Calculated properties

Crystal & Symmetry & Method & Volume [Å³/atom] \\
\hline
IrCo$_{2}$NiSi$_{8}$ & C2/m & GGA-PBEsol & 13 \\